First-principles data

[TASK] BAlPSb (space group Pmm2): electronic density of states near the Fermi level (within about 0.4 eV) = 0.227 states/eV per atom
[DFT (r2SCAN)] Mo₂V₁₂SiGe (space group Fm3̄): electronic density of states near the Fermi level (within about 0.4 eV) = 0.886 states/eV per atom
[DFT (PBEsol)] Pd4NiAgSn2 (space group P4/nmm): electronic density of states near the Fermi level (within about 0.4 eV) = 0.534 states/eV per atom
[DFT (r2SCAN)] La3Hg3Bi4 (space group I-43d), on the lattice of La3Au3Bi4: electronic density of states near the Fermi level (within about 0.4 eV) = 0.517 states/eV per atom